DFT results

Formula & System & Method & Remark & Distance from the attacked Mg to the leaving O [Å] & Distance from the attacked Mg to the molecule's attacking H [Å] & Distance from the molecule's attacking H to the transferred H [Å] & Distance from the leaving O to the transferred H [Å] \\
\hline
amorphous MgSiO3 & reaction Mg-O + H2 → Mg-H + H-O of one molecule with one Mg-O bond, at one 2.03 Å bond picked as typical, with the attacked Mg bonded to 5 O, and the leaving O to 1 Si and 2 Mg at angles of 121° and 124° to the bond, in the product & r²SCAN+rVV10 & a learned potential made the glass; other bonds change too & 2.70 & 1.84 & 2.34 & 1.03 \\